Computed values

crystal  space group  theory  remark  result
MgBe5S2Te4  P3m1  vdW-DF2  -  directional harmonic mean hole mass ⟨1/mh*⟩⁻¹ 0.469 m_e
Cs2SrGe2Se2S2  #12  mTASK  -  directional harmonic mean hole mass ⟨1/mh*⟩⁻¹ 0.786 m_e
K2Li2HfSe4  #12  WC  doubtful  directional harmonic mean hole mass ⟨1/mh*⟩⁻¹ 0.504 m_e
MgZnGeSeS3  P1  WC  -  directional harmonic mean hole mass ⟨1/mh*⟩⁻¹ 0.428 m_e; mixing enthalpy with respect to I-4 MgZnGeS4 and I-4 MgZnGeSe4 2.780 meV per atom